Calculated properties

Y-doped polar orthorhombic Hf0.5Zr0.5O2 (Pca2₁) with Y on 6.25% of cation sites and charge-compensating vacancies on 1.56% of O sites ((001) growth plane, -3% biaxial strain, disorder represented by a single quasi-random Hf15Zr15Y2O63 supercell) was studied in r²SCAN+rVV10, where its effective CN of Y equals 6.3, its average bond length lav of Y equals 2.232 Å, its effective CN of Hf equals 6.7, its average bond length lav of Hf equals 2.107 Å, its effective CN of Zr equals 6.7 and its average bond length lav of Zr equals 2.118 Å.

Within HSE06 on r²SCAN geometries, a Ga atom (bonded to 5 O; 3.11 Å from the defect) at an O vacancy (charge +2; the missing O was bonded to 1 Ga and 2 Zn; nearest metals Ga at 2.0 Å, Zn at 2.1 Å, Zn at 2.7 Å, Ga at 3.1 Å and Ga at 3.1 Å) in a-InGaZnO4 (cooling rate 3 K/ps) (remark: such values missed their lab check; a learned potential made the glass; the structure isn't a minimum in HSE06; includes a lasting rearrangement of the glass) is found to have a gallium-71 quadrupolar coupling C_Q of -20.6 MHz.